Computed values

Compound	Case	Functional	Remark	Average initial-state O 1s core-level binding energy shift relative to the same atoms in the defect-free structure [eV]
amorphous InGaZnO4 of low density (4.75 g/cm³)	6 O atoms (those within 4 Å of the defect) at interstitial H (charge -1; as H on metal; nearest metals Ga at 1.5 Å, Ga at 3.6 Å, Ga at 3.6 Å and Zn at 3.9 Å)	r2SCAN meta-GGA	not checked against measurements; a learned potential made the glass; usually not the lowest form at this charge; without the cell's charged background, about 0.2 eV higher per unit of positive charge	-0.24